Calculated properties

- Ba3SrAu2O in Cmmm: r2SCAN meta-GGA (remark: doubtful: it includes the strain energy of another functional's geometry) formation energy from the elements -1.20 eV atom⁻¹